DFT results

Compound & Symmetry & Case & Theory & Result \\
\hline
La$_{3}$CuZrS$_{7}$ & P6$_{3}$ & under biaxial strain of +2.4% in the (10$\bar{1}$0) plane & HISS & m$_{e}$* 0.86 m₀ \\
Y$_{2}$ZrCu$_{6}$ & P6/mmm & - & r2SCAN+D3(BJ)-ATM+SOC & formation energy per atom -0.17 eV atom⁻¹ \\